crystal, space group, case, theory, remark, a_iso(²⁷Al) [MHz], ²⁷Al anisotropic hyperfine constant b (A∥ = a + 2b) [MHz]
theta-aluminum oxide, -, "complex formed by a Hf atom occupying an Al lattice site and the Al vacancy, charge -1, spin 1/2, on the Al site with 4 O at a mean 1.77 Å and the Al site with 6 O at a mean 1.93 Å, about Cs symmetry, nucleus: Al with 6 O at 1.84 to 1.97 Å, part of the defect, 3.48 Å from the atom with the most spin", PBEsol on HSE06 geometries, the isotropic part lacks core polarization, -1.59, 0.37
wurtzite AlN, P63mc, "Sc on Al's site next to a vacancy of Al, charge -1, spin 1, about Cs symmetry, nucleus: Al with 4 N at 1.87 to 1.89 Å, 1.87 Å from the atom with the most spin, mean of 2 alike", DD-PBE0 on HSE06 geometries, the isotropic part lacks core polarization, -14.5, 0.52